{"compound": "(2×1) reconstruction of clean Ge(001)", "system": "band of the symmetric C-H stretch of CH3 bonded to Si (one mode per cell) at the reacting site after the step SiH3CH3(g) → SiH2CH3* + H* (at the two atoms of one dimer (bare Ge and bare Ge)), 2.6 nm² supercell", "method": "rev-vdW-DF2", "remark": "the product may have lower forms", "ν̃_harm [cm^-1]": 2929}
{"compound": "rutile tin(IV) oxide", "space_group": "#136", "system": "vacancy–Ga defect pair (V_O–Ga_Sn), charge +2, spin 1/2, about Cs symmetry, nucleus: Sn with 6 O at 2.02 to 2.21 Å, 2.21 Å from the atom with the most spin", "method": "DD-PBE0 on HSE06 geometries", "spin density integrated over the atom's Voronoi cell [electrons]": -0.005}